Calculated properties

When BiMoN3 (Cmcm) (-3% biaxial strain in the (001) plane) is calculated with HSE06 hybrid DFT, the lowest optical phonon at the zone centre (negative if imaginary) is -47.31 cm⁻¹.
When Zr4V2CN5 (P3m1) is calculated with GGA-PBEsol, the lowest optical phonon at the zone centre (negative if imaginary) is 68.26 cm⁻¹.
When YLu3Zr2P6 (Amm2) (+1.5% biaxial strain parallel to (010)) is calculated with r2SCAN meta-GGA, the lowest optical phonon at the zone centre (negative if imaginary) is 79.79 cm⁻¹.
When LiHg2AlSe4 (I-4) is calculated with r²SCAN+D3(BJ), the lowest optical phonon at the zone centre (negative if imaginary) is 27.02 cm⁻¹, the mean electronic relative permittivity is 6.892 and the long-wavelength refractive index (mean over directions) is 2.625.
When SmGaSe2 (Pm) is calculated with MACE-MPA-0 (machine-learned potential), the lowest optical phonon at the zone centre (negative if imaginary) is 69.30 cm⁻¹.
When CaAg4P2 (Cmmm) (+1.6% biaxial strain parallel to (001)) is calculated with HSE06 hybrid DFT, the lowest optical phonon at the zone centre (negative if imaginary) is 60.93 cm⁻¹.
We ran r²SCAN+D3(BJ) on Sr2HgO2Br2 (C2/m) and found that its lowest optical phonon at the zone centre (negative if imaginary) is 60.10 cm⁻¹, its mean electronic relative permittivity is 3.667 and its long-wavelength refractive index (mean over directions) is 1.915.
We ran SevenNet-0 (machine-learned potential) on MgTeO4 (I-4) (fixed MgSeO4 cell) and found that its lowest optical phonon at the zone centre (negative if imaginary) is 109.7 cm⁻¹.
We ran HSE06 hybrid DFT on Zn5Ge (C2/m) (fixed Pd5Ge cell) and found that its lowest optical phonon at the zone centre (negative if imaginary) is -69.96 cm⁻¹.
When Mg2SnZn2Te5 (Imm2) (fixed Cd2SnZn2Te5 cell) is calculated with GGA-PBEsol, the lowest optical phonon at the zone centre (negative if imaginary) is 23.39 cm⁻¹, the mean electronic relative permittivity is 8.383 and the long-wavelength refractive index (mean over directions) is 2.895.
When MoNi5 (Cmmm) (P = 4 GPa) is calculated with r2SCAN meta-GGA, the lowest optical phonon at the zone centre (negative if imaginary) is 173.2 cm⁻¹.
When TiTaCo2Si2 (Amm2) (-3.6% biaxial strain in the (010) plane) is calculated with PET-OMat-S (machine-learned potential), the lowest optical phonon at the zone centre (negative if imaginary) is 93.20 cm⁻¹.
When AgPbSeI (R3m) is calculated with GGA-PBEsol, the lowest optical phonon at the zone centre (negative if imaginary) is 46.99 cm⁻¹, the mean electronic relative permittivity is 13.50 and the long-wavelength refractive index (mean over directions) is 3.674.
When SrMg2PtPb (I4mm) is calculated with GGA-PBEsol, the lowest optical phonon at the zone centre (negative if imaginary) is 58.14 cm⁻¹.
We ran GGA-PBEsol on orthorhombic copper germanide and found that its lowest optical phonon at the zone centre (negative if imaginary) is 104.7 cm⁻¹.
When MnCr2CuN (P4/mmm) is calculated with HSE06 hybrid DFT, the lowest optical phonon at the zone centre (negative if imaginary) is 120.7 cm⁻¹.